First-principles data

Compound; Space group; Functional; Remark; Energy of mixing from GaAl2PAs2 and GaAl2SbAs2 in the I-4m2 structure [meV/atom]
Al4As4Ga2PSb; C222; DFT-LDA; doubtful: it includes the strain energy of another functional's geometry; 2.780